{"compound": "Si2H6 adsorbed on bare rutile SnO2(110)", "system": "coverage 0.78 per nm², intact", "method": "r2SCAN+rVV10", "remark": "not checked against measurements; depends on the slab's thickness; at best metastable, as a reacted form is lower in r2SCAN+rVV10", "adsorption energy (negative if bound) [eV]": -0.97}
{"compound": "bare W(110)", "system": "tetraisopropoxohafnium adsorbed on a full inhibitor layer of butanethiol (bound by BuSH → C4H9* + S* + ½ H2; 2.7 per nm²), less one molecule per cell,, 1.48 nm² cell", "method": "transition-state theory on r2SCAN+rVV10", "remark": "not checked against measurements; with estimated vibrations", "Arrhenius activation energy of molecular desorption (250 °C) [eV]": 2.19, "log10 of the prefactor of molecular desorption in s⁻¹ (250 °C)": 22.6, "log10 of the rate constant of molecular desorption in s⁻¹ (150 °C)": -3.5, "log10 of the rate constant of molecular desorption in s⁻¹ (250 °C)": 1.5, "log10 of the rate constant of molecular desorption in s⁻¹ (350 °C)": 4.9}